When Ta2VB2 [P4/mbm] (start: r²SCAN) is calculated with G₀W₀@r²SCAN, the G0W0 electron lifetime at 2 eV is 11.6 fs, the G0W0 electron inelastic mean free path at 2 eV is 4.5 nm, the inelastic lifetime τ of 2 eV holes in the G0W0 approximation is 7.2 fs, the G0W0 hole inelastic mean free path at 2 eV is 1.9 nm and the G0W0 electron inelastic mean free path at 5 eV is 0.8 nm. We ran r²SCAN on Mg2Si5O12 [C222] (remark: without LO-TO splitting) and found that its highest Γ-point phonon frequency is 1216 cm⁻¹. When the (151) surface of Hf2Al3 [Fdd2] is calculated with r²SCAN, the specific surface energy is 1.9 J/m2. We ran GGA-PBEsol on Ni4GeTe2 [R-3m] and found that its shear modulus G is 35 GPa and its Young's modulus E is 91 GPa.